compound	symmetry	case	theory	result	expt.
Ge₄SiC₃	P3m1	at 1.5 GPa	GFN1-xTB (tight binding)	electronic density of states near the Fermi level (within about 0.2 eV) 0.405 states/eV per atom	-
ordered BaHf₀.₅Ti₀.₅Se₃	P3̄m1	+1% uniaxial strain along [0001]	GGA-PBEsol	electronic density of states near the Fermi level (within about 0.2 eV) 0.280 states/eV per atom; energy relative to the unstrained structure 0.631 meV/atom; uniaxial stress (tension positive) 0.891 GPa	-
LaNiGa₂	Cmmm	+3.6% uniaxial strain along [010], other dimensions held	GGA-PBE	electronic density of states near the Fermi level (within about 0.2 eV) 0.716 states/eV per atom; energy relative to the unstrained structure 11.93 meV/atom; uniaxial stress (tension positive) 5.231 GPa	-
MoRe₆Co	P6̄m2	-	GGA-PBE	electronic density of states near the Fermi level (within about 0.2 eV) 0.839 states/eV per atom	-
Pt₃Cd₃In₂	Pmm2	-1.5% uniaxial strain along [010]	GGA-PBE	electronic density of states near the Fermi level (within about 0.2 eV) 0.418 states/eV per atom; energy relative to the unstrained structure 0.717 meV/atom; uniaxial stress (tension positive) -0.599 GPa	-
TaW₂N₃	P6̄m2	-	LDA	electronic density of states near the Fermi level (within about 0.2 eV) 0.404 states/eV per atom	-
Co₃NiSi₄	R3	-1% biaxial strain in the (0001) plane	GGA-PBEsol	electronic density of states near the Fermi level (within about 0.2 eV) 0.391 states/eV per atom; energy relative to the unstrained structure 2.984 meV/atom; average of the two in-plane principal stresses (tension taken as positive) -4.504 GPa	-
platinum	Fm3̄m	-	GGA-PBE	electronic density of states near the Fermi level (within about 0.2 eV) 1.885 states/eV per atom; average band velocity magnitude at EF 4.119 10⁵ m/s; Voigt–Reuss–Hill shear modulus 56.74 GPa; E_Hill 158.4 GPa; elastic stiffness constant C11 312.8 GPa; elastic stiffness constant C12 222.8 GPa	shear modulus = 60.9 GPa (fcc), Young's modulus = 168 GPa (fcc), C11 = 358 GPa (fcc), C12 = 250 GPa (single crystal)